Simulation summary

r2SCAN molecular dynamics predicts that the recoil ejection of Br from the surface of initially bare amorphous InGaZnO4 surface modified by 3.4 added HBr per nm² (one trajectory with 4.614 eV imparted along the outward normal to the topmost atom, Br, held to the surface by 1 Br-In bond, 1.16 nm² surface cell at 0 K) (remark: the fragment may still share charge with the slab where its flight was stopped; a learned potential made the glass) has a rise of the Br (at 155.8 fs) of 3.51 Å.

r2SCAN molecular dynamics gives the recoil ejection of Br from the surface of initially bare Si(100), with buckled dimers (p(2×2)), then modified (added Br: 1.7 per nm²) (kick along the outward normal to the Br atom, which has 1 Br-Si bond to the surface and is outermost, 1.18 nm² cell at 0 K, one trajectory after a recoil of 4.976 eV) a rise of the Br (at 16 fs) of 0.54 Å, a rise of the Br (at 34.28 fs) of 1.07 Å, a rise of the Br (at 52.32 fs) of 1.51 Å, a rise of the Br (at 80.14 fs) of 2.05 Å, a rise of the Br (at 111.94 fs) of 2.55 Å and a rise of the Br (at 147.71 fs) of 3.04 Å.